{"formula": "Zr2TiIr9", "sg": "P4/mmm, tetragonal", "xc": "DFT-r2SCAN", "reflectance (λ = 450 nm) [%]": 60, "reflectance (λ = 550 nm) [%]": 54, "reflectance (λ = 633 nm) [%]": 50, "reflectance (λ = 650 nm) [%]": 50}
{"formula": "Ni2RhPt", "sg": "I4/mmm", "xc": "DFT-r2SCAN", "reflectance (λ = 450 nm) [%]": 69, "reflectance (λ = 550 nm) [%]": 71, "reflectance (λ = 633 nm) [%]": 73, "reflectance (λ = 650 nm) [%]": 73}
{"formula": "SrCa2Al6", "sg": "P6/mmm, hexagonal", "xc": "DFT-r2SCAN", "reflectance (λ = 450 nm) [%]": 48, "reflectance (λ = 550 nm) [%]": 57, "reflectance (λ = 633 nm) [%]": 63, "reflectance (λ = 650 nm) [%]": 64}
{"formula": "ScHf2Al2", "sg": "P4/mbm, tetragonal", "xc": "DFT-r2SCAN", "reflectance (λ = 450 nm) [%]": 40, "reflectance (λ = 550 nm) [%]": 43, "reflectance (λ = 633 nm) [%]": 49, "reflectance (λ = 650 nm) [%]": 49}
{"formula": "CaZnGa3", "sg": "I4mm", "xc": "DFT-r2SCAN", "reflectance (λ = 450 nm) [%]": 58, "reflectance (λ = 550 nm) [%]": 60, "reflectance (λ = 633 nm) [%]": 64, "reflectance (λ = 650 nm) [%]": 64}
{"formula": "HfTiInN", "sg": "P-3m1, trigonal", "xc": "DFT-r2SCAN", "reflectance (λ = 450 nm) [%]": 51, "reflectance (λ = 550 nm) [%]": 54, "reflectance (λ = 633 nm) [%]": 55, "reflectance (λ = 650 nm) [%]": 55}
{"formula": "Ti2Si", "sg": "P63/mmc", "xc": "DFT-r2SCAN", "reflectance (λ = 450 nm) [%]": 51, "reflectance (λ = 550 nm) [%]": 54, "reflectance (λ = 633 nm) [%]": 54, "reflectance (λ = 650 nm) [%]": 55}
{"formula": "WMo7", "sg": "R-3m", "xc": "DFT-r2SCAN", "reflectance (λ = 450 nm) [%]": 60, "reflectance (λ = 550 nm) [%]": 59, "reflectance (λ = 633 nm) [%]": 59, "reflectance (λ = 650 nm) [%]": 59}
{"formula": "Ca3AuSn2", "sg": "P4/mmm, tetragonal", "xc": "DFT-r2SCAN", "reflectance (λ = 450 nm) [%]": 43, "reflectance (λ = 550 nm) [%]": 63, "reflectance (λ = 633 nm) [%]": 71, "reflectance (λ = 650 nm) [%]": 72}
{"formula": "ScZr2TiN4", "sg": "P2/m, monoclinic", "xc": "DFT-r2SCAN", "reflectance (λ = 450 nm) [%]": 14, "reflectance (λ = 550 nm) [%]": 70, "reflectance (λ = 633 nm) [%]": 84, "reflectance (λ = 650 nm) [%]": 85}
{"formula": "Zn2In2Ga", "sg": "P4/mbm, tetragonal", "xc": "DFT-r2SCAN", "reflectance (λ = 450 nm) [%]": 90, "reflectance (λ = 550 nm) [%]": 90, "reflectance (λ = 633 nm) [%]": 91, "reflectance (λ = 650 nm) [%]": 91}
{"formula": "BaCaPd2Zn2", "sg": "P-3m1, trigonal", "xc": "DFT-r2SCAN", "reflectance (λ = 450 nm) [%]": 52, "reflectance (λ = 550 nm) [%]": 63, "reflectance (λ = 633 nm) [%]": 60, "reflectance (λ = 650 nm) [%]": 59}
{"formula": "YScZr2N4", "sg": "Imma, orthorhombic", "xc": "DFT-r2SCAN", "reflectance (λ = 450 nm) [%]": 10, "reflectance (λ = 550 nm) [%]": 54, "reflectance (λ = 633 nm) [%]": 83, "reflectance (λ = 650 nm) [%]": 85}
{"formula": "Sr2Cu3Ga5", "sg": "Ibam, orthorhombic", "xc": "DFT-r2SCAN", "reflectance (λ = 450 nm) [%]": 53, "reflectance (λ = 550 nm) [%]": 68, "reflectance (λ = 633 nm) [%]": 69, "reflectance (λ = 650 nm) [%]": 69}
{"formula": "MnAu5", "sg": "P4/mmm", "xc": "DFT-r2SCAN", "reflectance (λ = 450 nm) [%]": 47, "reflectance (λ = 550 nm) [%]": 58, "reflectance (λ = 633 nm) [%]": 78, "reflectance (λ = 650 nm) [%]": 80}
{"formula": "Hf4C3N", "sg": "R-3m, rhombohedral", "xc": "DFT-r2SCAN", "reflectance (λ = 450 nm) [%]": 36, "reflectance (λ = 550 nm) [%]": 31, "reflectance (λ = 633 nm) [%]": 28, "reflectance (λ = 650 nm) [%]": 29}
{"formula": "SrPt6B2", "sg": "P6/mmm, hexagonal", "xc": "DFT-r2SCAN", "reflectance (λ = 450 nm) [%]": 53, "reflectance (λ = 550 nm) [%]": 50, "reflectance (λ = 633 nm) [%]": 50, "reflectance (λ = 650 nm) [%]": 49}
{"formula": "Sr3Sn5", "sg": "Cmcm", "xc": "DFT-r2SCAN", "reflectance (λ = 450 nm) [%]": 55, "reflectance (λ = 550 nm) [%]": 58, "reflectance (λ = 633 nm) [%]": 53, "reflectance (λ = 650 nm) [%]": 53}
{"formula": "LaSnSe", "sg": "P4/nmm, tetragonal", "xc": "r2SCAN+rVV10", "reflectance (λ = 450 nm) [%]": 35, "reflectance (λ = 550 nm) [%]": 32, "reflectance (λ = 633 nm) [%]": 40, "reflectance (λ = 650 nm) [%]": 45}
{"formula": "ScNi9Zn2", "sg": "P4/mmm, tetragonal", "xc": "DFT-r2SCAN", "reflectance (λ = 450 nm) [%]": 55, "reflectance (λ = 550 nm) [%]": 65, "reflectance (λ = 633 nm) [%]": 69, "reflectance (λ = 650 nm) [%]": 70}
{"formula": "Ca3AgGe3", "sg": "C2/m, monoclinic", "xc": "DFT-r2SCAN", "reflectance (λ = 450 nm) [%]": 49, "reflectance (λ = 550 nm) [%]": 43, "reflectance (λ = 633 nm) [%]": 41, "reflectance (λ = 650 nm) [%]": 40}
{"formula": "Ca2MgAu2In3", "sg": "Cm, monoclinic", "xc": "DFT-r2SCAN", "reflectance (λ = 450 nm) [%]": 61, "reflectance (λ = 550 nm) [%]": 59, "reflectance (λ = 633 nm) [%]": 56, "reflectance (λ = 650 nm) [%]": 55}
{"formula": "Sc4Pd2ZnGa", "sg": "R-3m, rhombohedral", "xc": "DFT-r2SCAN", "reflectance (λ = 450 nm) [%]": 35, "reflectance (λ = 550 nm) [%]": 34, "reflectance (λ = 633 nm) [%]": 38, "reflectance (λ = 650 nm) [%]": 38}
{"formula": "UAl3C3", "sg": "P63/mmc", "xc": "DFT-r2SCAN", "reflectance (λ = 450 nm) [%]": 33, "reflectance (λ = 550 nm) [%]": 38, "reflectance (λ = 633 nm) [%]": 34, "reflectance (λ = 650 nm) [%]": 33}
{"formula": "Y6AgAu5", "sg": "Cmmm, orthorhombic", "xc": "DFT-r2SCAN", "reflectance (λ = 450 nm) [%]": 30, "reflectance (λ = 550 nm) [%]": 37, "reflectance (λ = 633 nm) [%]": 52, "reflectance (λ = 650 nm) [%]": 56}
{"formula": "LaRuSi3", "sg": "I4mm", "xc": "DFT-r2SCAN", "reflectance (λ = 450 nm) [%]": 50, "reflectance (λ = 550 nm) [%]": 54, "reflectance (λ = 633 nm) [%]": 57, "reflectance (λ = 650 nm) [%]": 57}
{"formula": "Li3Tl2", "sg": "R-3m", "xc": "DFT-r2SCAN", "reflectance (λ = 450 nm) [%]": 61, "reflectance (λ = 550 nm) [%]": 57, "reflectance (λ = 633 nm) [%]": 57, "reflectance (λ = 650 nm) [%]": 57}
{"formula": "VW4Si10", "sg": "I4/mmm", "xc": "DFT-r2SCAN", "reflectance (λ = 450 nm) [%]": 49, "reflectance (λ = 550 nm) [%]": 46, "reflectance (λ = 633 nm) [%]": 44, "reflectance (λ = 650 nm) [%]": 44}
{"formula": "Sc2Zr3Si4", "sg": "P21/c, monoclinic", "xc": "DFT-r2SCAN", "reflectance (λ = 450 nm) [%]": 44, "reflectance (λ = 550 nm) [%]": 45, "reflectance (λ = 633 nm) [%]": 47, "reflectance (λ = 650 nm) [%]": 47}
{"formula": "Ti6O2N", "sg": "P-31m, trigonal", "xc": "DFT-r2SCAN", "reflectance (λ = 450 nm) [%]": 51, "reflectance (λ = 550 nm) [%]": 50, "reflectance (λ = 633 nm) [%]": 53, "reflectance (λ = 650 nm) [%]": 53}
{"formula": "La5Pd5Cu2", "sg": "C2/m, monoclinic", "xc": "DFT-r2SCAN", "reflectance (λ = 450 nm) [%]": 42, "reflectance (λ = 550 nm) [%]": 46, "reflectance (λ = 633 nm) [%]": 52, "reflectance (λ = 650 nm) [%]": 53}
{"formula": "LaZn6Ga2", "sg": "P4/mmm, tetragonal", "xc": "DFT-r2SCAN", "reflectance (λ = 450 nm) [%]": 66, "reflectance (λ = 550 nm) [%]": 65, "reflectance (λ = 633 nm) [%]": 66, "reflectance (λ = 650 nm) [%]": 66}